Calculated properties

compound	symmetry	case	theory	remark	result
α-cristobalite SiO$_{2}$(101) slab with single (Q3) silanols at a coverage of 4.9 nm⁻²	-	surface O atom (bonded to H and Si, and to Hf of the adsorbate; 0.1 Å below the adsorbate-free surface's top heavy atom) beside the adsorbed product of the step La-O-H* + HfCl4 → La-O-HfCl3* + HCl (earlier: LaCp3 binds at O-H and loses Cp as CpH, then H2O replaces the grafted group's Cp with OH, releasing CpH (twice)), coverage 0.61 per nm²	PBEsol ΔSCF on r2SCAN+rVV10 geometries	its lab check passed, but had no case like this; the product may have lower forms	O 1s BE (vs. E$_{vac}$ of the adsorbate-free surface, one-point calibration to experiment) 539.31 eV; O 1s BE shift from the substrate signal 1.37 eV
cyclic adsorbate cyclo[CH(CH$_{2}$CH$_{3}$)CH$_{2}$CH$_{2}$CH$_{2}$CH$_{2}$] on a Ni(111) slab	-	-	rev-vdW-DF2	-	maximum C-C bond length within the adsorbate 1.55 Å
adsorbate-free Cu(111)	-	C atom (bonded to H, N and C; one of 2 alike) of intact adsorbed pyridine, coverage 1.14 per nm²	PBEsol ΔSCF on r2SCAN+rVV10 geometries	not checked against measurements	core-level C 1s binding-energy shift (relative to C bonded to H, N and C in gaseous pyridine, after adding the adsorbate-free surface's work function) -1.18 eV
MgO	Fm-3m	vacancy of Mg next to a vacancy of O, charge +1, spin 1/2, about C4v symmetry, nucleus: Mg with 6 O at 2.06 to 2.15 Å, 2.15 Å from the atom with the most spin, mean of 4 alike	DD-PBE0 on HSE06 geometries	-	C$_{Q}$(²⁵Mg) 3.75 MHz; Voronoi spin population of the atom -0.005 electrons
amorphous Al2O3 with 7.2 OH per nm²	-	tetrakis(dimethylamido)hafnium adsorbed on a full inhibitor layer of bis(dimethylamino)dimethylsilane (bound by SiMe2(NMe2)2 + H* → SiC4H12N* + C2H7N; 1.8 per nm²), less one molecule per cell,, 1.11 nm² cell	transition-state theory on HSE06-D3(BJ)//r2SCAN+rVV10	not checked against measurements; crowded by its periodic images; one patch of a glass that a learned potential made; the slab has a lower form; with estimated vibrations	E$_{a}$(molecular desorption, 250 °C) in the Arrhenius rate law 1.45 eV; log10 of the first-order rate constant for molecular desorption in s⁻¹ at 150 °C 5.0; log10 of the first-order rate constant for molecular desorption in s⁻¹ at 250 °C 8.3; log10 of the first-order rate constant for molecular desorption in s⁻¹ at 350 °C 10.5
LiRhGa$_{2}$	Fm$\bar{3}$m, #225	-	RPBE	not checked against measurements	(ħω_p)² 50.6 eV²
antipolar orthorhombic (Pbca) ZrO2 with Ge on 6.25% of the cation sites, with the dopants filling adjacent cation planes in turn, normal to the polar phase's c axis	-	stress-free, Zr30Ge2O64 cell	HSE06 on r2SCAN+rVV10 geometries	not checked against measurements	ΔE$_{HOMO}$ relative to the polar Pca2_1 phase, aligned at the anions 0.05 eV; CBM relative to the polar Pca21 phase's CBM, anion-aligned -0.47 eV
monoclinic HfO2	P21/c	W on Hf's site next to a vacancy of Hf, in its lowest form at each charge	HSE06	the supercell may bias an open shell's anisotropy; not checked against measurements	formation energy change ΔE$_{form}$ at the VBM for defect charge -3 and a -1.5% hydrostatic change in cell volume 53 meV; formation energy change ΔE$_{form}$ at the VBM for defect charge -3 and a +1.5% hydrostatic change in cell volume -28 meV; formation energy at +2% (001) biaxial strain relative to the unstrained crystal, charge state -3, Fermi level at the valence band maximum -338 meV; formation energy relative to the unstrained crystal at -1% strain under [100] uniaxial stress, charge -3, Fermi energy at the valence band edge 132 meV; formation energy relative to the unstrained crystal at +1% strain under [100] uniaxial stress, charge -3, Fermi energy at the valence band edge -141 meV
aqueous half-reaction [Co(NH3)(H2O)5]³⁺ + e⁻ ⇌ [Co(NH3)(H2O)5]²⁺	-	-	r2SCAN-D4/SMD//B3LYP-D4 with 12 explicit outer waters	the method's mean absolute error on like measurements is 0.30 V	standard reduction potential vs. SHE 0.94 V
Ti-doped orthorhombic Pbcn Hf$_{0.5}$Zr$_{0.5}$O$_{2}$ with 6.25% of cation sites doped	-	clamped to the polar phase's (001) plane at -2% biaxial strain, in its own lowest orientation, one quasi-random Hf15Zr15Ti2O64 cell	r2SCAN	not checked against measurements	energy above the polar Pca2_1 film -10.0 meV per formula unit
the gas-phase dissociation GeCl(NH2)2⁺ → GeCl(NH2) + NH2⁺	-	-	ωB97M-V//ωB97X-D3(BJ)	not checked against measurements	fragmentation energy at 0 K 5.67 eV
wurtzite GaN	P63mc	interstitial Fe, charge +1, spin 3/2, about C3v symmetry, nucleus: Ga with 4 N at 1.94 to 1.97 Å, 4.06 Å from the atom with the most spin, mean of 3 alike	r2SCAN on HSE06 geometries	-	nuclear quadrupole coupling constant (NQCC) of gallium-69 7.47 MHz; Voronoi spin population of the atom 0.006 electrons
S-for-Al substitution at the Σ5 (310)[001] symmetric tilt grain boundary in IrAl of CsCl type	-	one solute atom per 0.85 nm²	PBEsol	not checked against measurements; the solute relaxes over 1 Å off that site	min E$_{seg}$ vs. substitutional solute in bulk IrAl (E$_{seg}$ < 0: segregation favored) -2.22 eV
Al$_{8}$Mo$_{3}$	C2/m, #12	r2SCAN structure, axes b < a < c	PBEsol + Boltzmann transport with a constant mean free path	the same calculation in r2SCAN missed its lab check; its Fermi surface is small, so slight doping could change this greatly; it has a gap, or nearly one, in some functional, so may be no metal	Hall carrier density at 295 K from the absolute value of the average Hall coefficient 0.0915 ×10²² cm⁻³; carrier Hall mobility normalised to a mean free path of 1 nm at 295 K 1.64 cm2/V·s
amorphous SiO$_{2}$ capped with amorphous HfO$_{2}$	-	O atom (bonded to 1 Si at 1.61 Å and 1 Ti at 1.88 Å with an angle of 140°; bonded to the added Ti; 0.2 Å into the amorphous SiO2 from the interface) at Ti on Hf's site (charge -1; spin moment 1 μB; at the interface) in a stack	PBEsol ΔSCF on HSE06 geometries	atoms' shifts narrowly missed their lab check; one small model of the interface; includes a wider rearrangement of the stack; includes this model's interface dipole	ΔE$_{init}$(O 1s) relative to the mean binding energy inside defect-free a-HfO$_{2}$ 0.00 eV; O 1s CLS, screening part (ref. mean line inside defect-free a-HfO$_{2}$) 0.51 eV
gas-phase dissociation MoCl2(OMe)⁺ → MoCl2 + OCH3⁺ (rearranged)	-	-	ωB97M-V//ωB97X-D3(BJ)	not checked against measurements	fragmentation energy at 0 K 2.89 eV
the reaction CH3N(CH3)CHCH2* → CH3N(CH3)CCH2* + H* on Al/Ni-terminated NiAl(110)	-	-	rev-vdW-DF2	-	length of the breaking C-H bond in the transition state 1.61 Å; abs(ν$_{imag}$) at the TS, rigid slab 873 cm⁻¹; net atomic Bader charges summed over the adsorbate in the transition state -0.61 e; zero-point vibrational energy correction to the forward reaction barrier -0.18 eV
ZnInGaO$_{4}$	R3m, #160	substitutional Sb impurity at the Ga site (SbGa), in the growth that favours it most, with chemical potentials relative to the elements of -0.29 eV for Sb and -2.16 eV for Ga	r2SCAN with HSE06 band edges	not checked against measurements	E$_{f}$(q = +2, E$_{F}$ = E$_{VBM}$) -3.37 eV; E$_{f}$(q = 0, E$_{F}$ = E$_{VBM}$) 1.78 eV
[Zn(C$_{2}$H$_{4}$O$_{7}$P$_{2}$)(H$_{2}$O)$_{3}$]²⁻(aq)	-	distorted trigonal bipyramidal, singlet, ligand bound by 2 phosphoryl O, protonated at alcohol O; ligand, in any protonation state: 1-hydroxyethane-1,1-diphosphonate	ωB97M-V/SMD//B3LYP-D4 with no outer waters	-	net atomic charge of zinc from intrinsic atomic orbitals 1.56 e; intrinsic atomic orbital charge on the 1-hydroxyethane-1,1-diphosphonate ligand -3.53 e; ⟨q$_{IAO}$⟩ of the H₂O ligands -0.01 e; highest IAO charge on any H atom 0.438 e
wurtzite-structure GaN containing 8.33 at.% magnesium and 8.33 at.% hafnium relative to total cations	-	(0001) film at +2% biaxial strain, one quasi-random Ga40Mg4Hf4N48 cell	LDA	not checked against measurements	cell length a 3.267 Å; unit-cell edge c 5.083 Å
beta-Ga$_{2}$O$_{3}$	C2/m, #12	substitutional Li impurity at the Ga site (LiGa), on the Ga site with 4 O neighbours at a mean 1.84 Å, net spin 2 μB at charge 0 and 1 μB at charge -1	HSE06	the carrier changes its orbital on the way; the host also self-traps holes; from an extrapolated curve; such barriers missed their lab check, and real ones can be far lower	hole capture barrier E$_{b}$ (classical, CCD, initial charge state q = -1) 0.01 eV
electron-impact cracking of BHF gas to BH⁺ + F + 2e⁻	-	-	B2GP-PLYP-D3(BJ)//ωB97X-D3(BJ)	not checked against measurements	E$_{th}$ (thermochemical, 0 K) 15.95 eV
amorphous In-Ga-Zn oxide (In:Ga:Zn = 2:3:1)	-	O atom (bonded to 1 In and 2 Ga; to 1 In, 2 Ga and 1 Zn without the defect; 2.12 Å from the defect) at an O vacancy (charge +2; the missing O was bonded to 1 In and 2 Ga; nearest metals In at 2.1 Å, Ga at 2.3 Å, Ga at 2.5 Å, Ga at 2.6 Å and Ga at 3.5 Å)	LAK on r2SCAN geometries	such values missed their lab check; a learned potential made the glass	C_Q (e²qQ/h) of ¹⁷O 3.67 MHz
rhombohedral YOF	-	substitutional S impurity at the O site (SO)	DD-RSH-CAM	a further charge may be stable	maximum stable charge state 6 e
β-Si$_{3}$N$_{4}$(0001) with 6.0 Si-H/nm² and 6.0 NH/nm²	-	reaction N-H* + HfCl4 → N-HfCl3* + HCl, 1.50 nm² cell, gas at 10 Pa	transition-state theory on rev-vdW-DF2//r2SCAN+rVV10	this method missed its lab check on sticking probabilities; a lower path may exist; with estimated vibrations	log10 of the site-normalised net rate (s⁻¹) at 150 °C, parallel reactions not considered -20.7; log10 of the site-normalised net rate (s⁻¹) at 250 °C, parallel reactions not considered -16.9; log10 of the site-normalised net rate (s⁻¹) at 350 °C, parallel reactions not considered -14.4; log10 of the site-normalised net rate (s⁻¹) at 450 °C, parallel reactions not considered -12.5
InAs	F$\bar{4}$3m, #216	in tension along [100], other stresses relaxed	r2SCAN	-	transverse strain ε_[010] under an applied tensile strain of 1% -0.4 %; transverse strain ε_[010] under an applied tensile strain of 2.5% -0.9 %; transverse strain ε_[010] under an applied tensile strain of 5% -1.6 %; transverse strain ε_[010] under an applied tensile strain of 7.5% -2.4 %; transverse strain ε_[010] under an applied tensile strain of 10% -3.1 %; transverse strain ε_[010] under an applied tensile strain of 12.5% -3.7 %
amorphous oxide with a metal composition of In:Ga:Zn = 5:1:6	-	In atom (neighbours O at 2.13, 2.14, 2.14, 2.15 and 2.38 Å; nearest metal In at 3.06 Å; 2.05 Å from the defect) at an O vacancy (charge +1; the missing O was bonded to 2 In and 2 Zn; nearest metals In at 1.7 Å, In at 2.1 Å, Zn at 2.4 Å, Zn at 2.7 Å and Zn at 2.9 Å)	r2SCAN	not checked against measurements; a learned potential made the glass; it may ionize in a larger cell; this method's Ga and In couplings were 30 to 70% too small in two measured radicals; the isotropic part lacks core polarization; this form is never the stable one in HSE06	isotropic part of the ¹¹⁵In hyperfine tensor 734 MHz; principal value of A(¹¹⁵In) with the smallest magnitude 704 MHz; intermediate-magnitude principal value of the ¹¹⁵In hyperfine tensor 706 MHz; A$_{max}$(¹¹⁵In) (hyperfine principal value of largest magnitude) 793 MHz
Sc-doped polar orthorhombic HfO$_{2}$ (Pca2₁) with Sc on 6.25% of cation sites and charge-compensating vacancies on 1.56% of O sites	-	stress-free, one quasi-random Hf30Sc2O63 cell, uniform polarization reversal with the polar and spacer layers swapping roles	r2SCAN	not checked against measurements	energy offset of the reversed-polarization state from the starting state, without dopant migration 12.2 meV per formula unit; P$_{s}$ = ΔP/2 along the c axis 48.8 μC cm⁻²
gaseous Zr(MeCp)2Me	-	name: methylbis(methylcyclopentadienyl)zirconium	r2SCAN-D4//ωB97X-D3(BJ)	not checked against measurements	ionization energy without geometry relaxation 5.60 eV; ionization energy (adiabatic) 5.60 eV; EA_v 0.04 eV
isolated slab of 6 cation layers cleaved from bulk rutile TiO$_{2}$ (P42/mnm) along the (100) plane	-	2×2 cell, with 3 NH3 taken up on each face per 54 Å² cell	PBEsol on r2SCAN+rVV10 geometries	not checked against measurements; sensitive to the arrangement of H	absolute vacuum-level difference between the two surfaces 0.01 eV
gaseous Zr(OH)2	-	name: dihydroxozirconium	B2GP-PLYP-D3(BJ)//ωB97X-D3(BJ)	not checked against measurements; a ground state's spin is unsure	ionization energy (adiabatic) 6.12 eV; adiabatic electron affinity 0.59 eV
(321) twin boundary in rutile SnO2	-	-	r2SCAN	not checked against measurements	W$_{sep}$ (work of separation) 2.11 J m⁻²